TiVO4 in #31 was studied in PET-OMat-S (machine-learned potential), where its ΔE (vs. I-4m2 phase) equals -4.59 meV/atom. ordered VS1.5Se0.5 in #187 (biaxial ε∥ = -1.5%, (0001) plane) was studied in PBE+D3(BJ), where its net spin moment equals 0.25 μB per atom. Within SevenNet-0 (machine-learned potential), ordered Mg0.5Zn0.5Se in #156 (remark: without LO-TO splitting) is found to have a highest-frequency Γ mode without LO–TO splitting of 292 cm⁻¹. SnSi4C3Ge2 in #156 was studied in DFT-PBEsol, where its theoretical VBM–CBM gap equals 0.00 eV. Within DFT-PBEsol, a 2D sheet of ordered GaTe0.25Se0.5S0.25 (remark: doubtful) is found to have a VBM depth below vacuum of 5.22 eV. Within DFT-PBE, Ni5Ga3 in #65 (uniaxial strain ε = +1% along [100]) is found to have a maximum first-shell bond length around gallium of 2.825 angstrom and an average transverse strain of -0.410 %. In2AlAs3 in #156 was studied in SevenNet-0 (machine-learned potential), where its E_form equals -0.30 eV per atom. Within DFT (r2SCAN), Co2GeO4 in Fd-3m is found to have a cell length a of 8.273 angstrom, a density ρ of 5.971 g/cm^3 and a ⟨dNN⟩ of 1.864 angstrom. In experiments on it, a = 8.318 Å (spinel, normal spinel). Within PET-OMAD-S (machine-learned potential), ordered Sn0.5Si0.5C in #160 is found to have a K0 of 163 GPa. Co3Ni2Si10 in #12 (uniaxial strain ε = -3% along [010]) was studied in DFT-PBE, where its theoretical VBM–CBM gap equals 0.00 eV. Within DFT-PBE, a 2D sheet of TaTeSe is found to have a lowest optical phonon frequency at Γ (imaginary shown as negative) of 105.9 cm⁻¹. Within GFN1-xTB (tight binding), ordered Ga0.2Al0.8P in #44 is found to have a mean atomic volume of 21.6 Å³/atom. ordered Mg0.5Zn0.5SnO3 in #6 (+1.5% strain along [010], no Poisson relaxation) was studied in DFT-PBEsol, where its strain energy equals 1.409 meV/atom and its uniaxial stress (tension positive) equals 2.924 GPa. ordered Ge0.25Si0.75O2 in #12 (-2.4% equibiaxial strain in (001), other strain components zero) was studied in rigid-ion Morse (force field), where its lowest optical phonon frequency at Γ (imaginary shown as negative) equals 241.8 cm⁻¹. MoIr in #221 was studied in WC (remark: doubtful: it includes the strain energy of another functional's geometry), where its ΔE (vs. P-3m1 phase) equals 237.9 meV/atom. NiCu5 in #123 was studied in DFT (r2SCAN), where its mean atomic volume equals 11.3 Å³/atom.